First-principles data

Cd2CoO4 (P21/c)
functional: r2SCAN+U
computed smallest direct band-gap energy Eg,dir: 0.94 eV